First-principles data

We ran PET-OMat-S+D3(BJ) (machine-learned potential) on Mg8SeTe7 (space group Pmm2, No. 25) and found that its wavenumber of the lowest-lying optical phonon at the Brillouin zone centre (negative if imaginary) is 24.31 cm^-1. We ran PET-MAD-S 1.6+D3(BJ) (machine-learned potential) on KrF3 (space group P21/c, No. 14) (at 0.5 GPa) and found that its wavenumber of the lowest-lying optical phonon at the Brillouin zone centre (negative if imaginary) is 37.47 cm^-1.